InPO4 (indium phosphate) in I4_1/amd, Ti on the In site, 1 in 8 by r²SCAN-L -> calculated largest energy gap near the Fermi level 2.777 eV, calculated HOMO-LUMO gap 0.971 eV [lab value: undoped InPO4 (Cmcm): band gap = 3.8 eV]